Calculated properties

## orthorhombic BaEuGa4O8 (Imm2, orthorhombic)
r²SCAN results
net magnetic moment: 0.49 μB per atom

## SrMgSb2 (Pnma)
r²SCAN+rVV10 results
sunlight absorbed by an opaque piece: 59 %
daylight through a 10 nm film: 49 %
width of hyperbolic range: 0.00 eV
mean interband ε2 from 800 to 2500 nm: 15

## tetragonal Ru2InSi (P4/mmm, tetragonal)
r²SCAN results
electrons per atom (filled shells, Ru 4d): 7.6
band centre from the Fermi level (filled shells, Ru 4d): -2.33 eV
electrons per atom (filled shells, In 5s): 0.9
band centre from the Fermi level (filled shells, In 5s): -7.04 eV
electrons per atom (filled shells, In 5p): 2.0
band centre from the Fermi level (filled shells, In 5p): -4.14 eV

## rhombohedral Co3Te8 (R-3, rhombohedral)
r²SCAN results
plasma frequency: 1.72 eV
rms Fermi velocity: 3.81 ×10⁵ m/s
resistivity times mean free path: 66.4 ×10⁻¹⁶ Ω m²
lowest plasma frequency: 1.41 eV
highest plasma frequency: 1.86 eV
resistivity times mean free path along best axis: 58.3 ×10⁻¹⁶ Ω m²

## rhombohedral Th3Pt4 (R-3, rhombohedral)
r²SCAN results
formation energy: -1.31 eV per atom

## IrPd2Pt3 (C2/m)
r²SCAN results
colour CIELAB (L*): 90
colour CIELAB (a*): 0.00
colour CIELAB (b*): 3
colour CIELAB (C*): 3

## hexagonal LiMnO4·3H2O (P6_3mc, hexagonal)
r²SCAN+rVV10 results
hydrostatic bulk modulus: 26.9 GPa

## YNiP (P-6m2)
r²SCAN results
bulk over shear modulus: 1.84
longitudinal sound speed: 6.25 km/s
transverse sound speed: 3.51 km/s
mean sound speed: 3.91 km/s
Debye temperature: 453 K
minimum lattice thermal conductivity: 1.1 W/(m K)

## tetragonal La2Rh4AuGe3 (P-4m2, tetragonal)
r²SCAN results
plasma frequency: 3.52 eV
rms Fermi velocity: 4.27 ×10⁵ m/s
resistivity times mean free path: 17.8 ×10⁻¹⁶ Ω m²
lowest plasma frequency: 2.09 eV
highest plasma frequency: 4.05 eV
resistivity times mean free path along best axis: 13.5 ×10⁻¹⁶ Ω m²

## La6Bi3SbSe2 (C2/m)
r²SCAN+rVV10 results
resistivity times mean free path along worst axis: 31.4 ×10⁻¹⁶ Ω m²

## CrNiIr (P21/m)
r²SCAN results
nearest neighbours (Cr–Ir): 2.53 Å
nearest neighbours (Ni–Ir): 2.54 Å

## monoclinic K4OsO4 (C2/m, monoclinic)
r²SCAN results
Curie Weiss temperature: -5.4 K

## NiPSe3 (C2/m)
r²SCAN+rVV10 results
elastic constant (C46): -1.9 GPa

## PaMnH6 (R-3m)
r²SCAN + spin-orbit coupling results
valence spin splitting: 0.00 meV
valence spin splitting coefficient α: 0.00 eV Å
conduction spin splitting: 0.00 meV
conduction spin splitting coefficient α: 0.00 eV Å

## trigonal Rb2Ga2As2O7 (P-3m1, trigonal)
r²SCAN results
distance to the next valence band: 0.00 eV

## monoclinic Rb2Pd3P2 (C2, monoclinic)
r²SCAN+rVV10 results
plasma frequency: 2.81 eV
rms Fermi velocity: 4.18 ×10⁵ m/s
resistivity times mean free path: 28.6 ×10⁻¹⁶ Ω m²
lowest plasma frequency: 0.51 eV
highest plasma frequency: 3.89 eV
resistivity times mean free path along best axis: 16.0 ×10⁻¹⁶ Ω m²

## tetragonal CaAu4Al8Si (I4/mmm, tetragonal)
r²SCAN results
plasma frequency: 4.38 eV
rms Fermi velocity: 8.04 ×10⁵ m/s
resistivity times mean free path: 22.1 ×10⁻¹⁶ Ω m²
lowest plasma frequency: 3.01 eV
highest plasma frequency: 4.93 eV
resistivity times mean free path along best axis: 17.6 ×10⁻¹⁶ Ω m²

## hexagonal Fe2Pt (P6_3/mmc, hexagonal)
r²SCAN results
site moments (Pt): 0.38 μB

## La4Ag3Au (Pm)
r²SCAN results
mean Bader charge (La): 1.31 e
mean Bader charge (Ag): -1.21 e
mean Bader charge (Au): -1.63 e

## monoclinic Tl3MnSb2Te6 (C2/m, monoclinic)
r²SCAN+rVV10 results
states at Fermi level with spin-orbit coupling: 0.34 per eV per atom

## monoclinic Ag2In4Ga (C2/m, monoclinic)
r²SCAN results
mean Bader basin volume (Ag): 20.3 Å³
mean Bader basin volume (In): 24.4 Å³
mean Bader basin volume (Ga): 20.5 Å³

## orthorhombic CsTlBr4 (P2_12_12_1, orthorhombic)
HSE06 results
calculated least direct gap: 2.87 eV
calculated band gap with spin-orbit coupling: 2.78 eV
calculated least direct gap with spin-orbit coupling: 2.78 eV

## ThCdAsN (R-3m)
r²SCAN shifted to the HSE06 gap results
refractive index at long wavelengths: 3.20
electronic permittivity: 10.2
refractive index at 589 nm: 3.67
birefringence at long wavelengths: 0.269
birefringence at 589 nm: 0.350
onset of direct absorption at 1 per μm: 1.66 eV

## orthorhombic K2NaFeO3 (Cmme, orthorhombic)
r²SCAN+U results
bulk over shear modulus: 2.12
longitudinal sound speed: 5.66 km/s
transverse sound speed: 3.05 km/s
mean sound speed: 3.40 km/s
Debye temperature: 400 K
minimum lattice thermal conductivity: 1.0 W/(m K)